Simulation summary

SevenNet-l3i5+D3(BJ) (machine-learned potential) run on RbK₂I₃ (P-3m1, No. 164) finished: single-crystal elastic constant C44 = 9.29 GPa, ν_H = 0.372, longitudinal wave speed c_L in a polycrystal = 2.175 km/s, transverse acoustic velocity v_T in polycrystalline form = 0.983 km/s, Debye temperature (elastic) = 92.80 K
DFT (PBEsol) run on Lu3C (Immm) finished: formation energy per atom = -0.21 eV/atom
HSE06 hybrid DFT run on Ir₄NiAu (P4/mmm, No. 123) finished: cell volume per atom = 14.0 Å³ per atom
DFT-LDA run on ZrSnTe (P4/nmm, No. 129) finished: DOS within ~0.2 eV of E_F = 0.260 states/eV per atom
HISS+SOC run on Be2HgZnTe4 (P3m1) finished: minimum optical phonon frequency ω_min at the Γ point (imaginary modes negative) = 27.88 cm⁻¹
r2SCAN meta-GGA run on Ba2SrO3 (Immm), +1.5% uniaxial strain along [010] finished: ε(0) = 72.4
r2SCAN meta-GGA run on CoRu₃Pd₄Si₄ (I-42m, No. 121) finished: cell volume per atom = 14.1 Å³ per atom
SevenNet-0 (machine-learned potential) run on SrPt₃Si₂ (P6/mmm, No. 191) finished: bulk elastic modulus = 138 GPa